First-principles data

| formula | space group | system | method | remark | formation energy [eV per atom] |
|---|---|---|---|---|---|
| CaScBiTe2Se2 | P2/m | - | optB88-vdW | - | -1.2 |
| cubic AsGa<sub>2</sub>P | F-43m | - | r2SCAN+D3(BJ) | doubtful: it includes the strain energy of another functional's geometry | -0.5 |
| orthorhombic AlGa<sub>3</sub>La<sub>2</sub>Ni<sub>2</sub> | Amm2 | - | DFT-PBEsol | - | -0.6 |
| tetragonal sodium bismuth sulfide | P4/mmm | - | DFT-PBE | - | -0.7 |
| CuGaO2 | Cmmm | - | SevenNet-l3i5 (machine-learned potential) | - | -1.1 |
| TiGaAl2Sb4 | P-4m2 | - | DFT-r2SCAN | - | -0.1 |
| monoclinic GaLu<sub>3</sub>O<sub>6</sub> | Cm | - | DFT-PBEsol | doubtful: it includes the strain energy of another functional's geometry | -3.0 |
| orthorhombic RhRu<sub>3</sub> | Pmm2 | - | PET-OMat-S (machine-learned potential) | - | 0.0 |
| hexagonal CdLaPd | P-62m | - | DFT-PBEsol | - | -0.7 |
| trigonal Al<sub>4</sub>S<sub>2</sub>SeTe | P3m1 | P3m1 order with 12% unlike pairs | PET-OMAD-S+D3(BJ) (machine-learned potential) | - | -0.6 |
| monoclinic Nb<sub>4</sub>Si<sub>12</sub>TiZr | P2 | - | vdW-DF-cx | doubtful: it includes the strain energy of another functional's geometry | -0.6 |
| monoclinic C<sub>5</sub>Si<sub>6</sub> | C2/m | - | MACE-MPA-0 (machine-learned potential) | - | 0.6 |